## Sc3GeSe2 [Immm], (103) surface
r²SCAN results
electron work function: 3.39 eV